{"compound": "CoCuRh4O8", "space_group": "F-43m", "method": "DFT (PBE)", "remark": "doubtful: it includes the strain energy of another functional's geometry", "ΔH_mix relative to CuRh2O4 (Fd-3m) and CoRh2O4 (Fd-3m) [meV atom⁻¹]": -6.502}